Compound  Space group  Functional  Atomic volume [A^3/atom]
K2MnI5Cl  I4mm  N12  37.1
orthorhombic In4Rh6TiHf  Amm2  PBEsol  16.0
tetragonal CaCs2Cl2I2  I4/mmm  r2SCAN  41.2
tetragonal GaRh2V  I4/mmm  r2SCAN+D3(BJ)-ATM  13.5
orthorhombic NbO2I  Pnma  r2SCAN+rVV10  19.3
monoclinic CuSc4SeS2  P2/m  PBEsol  17.9
orthorhombic IrCoNb2  Pmn21  PBEsol  14.9
cubic Ca2NF  Fd-3m  HSE06  15.5
orthorhombic Ga6Mn5  Immm  SevenNet-l3i5 (machine-learned potential)  13.7
tetragonal AgTl4RbO2S  P4/mmm  PBEsol  27.7
Ca2MgTe2S  Immm  PBEsol  26.8
Sc4SnSe2S  Imma  PET-MAD-S 1.6 (machine-learned potential)  21.2
monoclinic Cd8TeSe4S3  Cm  Stillinger-Weber (force field)  27.3
monoclinic Al2Ga2Ag3CuTe8  C2  PBEsol  29.1
hexagonal In2CoZr6  P-62m  BEEF-vdW  21.7
monoclinic WNb2S6  C2/m  r2SCAN+D3(BJ)  19.3
monoclinic Ti3ZrZn2O10  Cm  r2SCAN  12.0
monoclinic HgPb5Te6  C2/m  PET-MAD-S 1.6 (machine-learned potential)  34.1
tetragonal Rh2CoFe5  I4/mmm  PET-OMat-S (machine-learned potential)  12.7
Pt6Ni5Al  C2/m  EAM (force field)  13.0
monoclinic Sn2Zn2Sr  P21/m  r2SCAN+rVV10  23.8
monoclinic Ga3AlCa4As4O4  Cm  HSE06  18.9
RuCo2NiAl4  P4/mmm  PET-OMat-S (machine-learned potential)  12.3
orthorhombic Sn2Cu  Pnma  PET-MAD-S 1.6 (machine-learned potential)  21.4